When the (100) surface of HfZrCN in I-4m2 (4.6 Å film) is calculated with hybrid DFT (HSE06), the calculated band gap is 0.00 eV.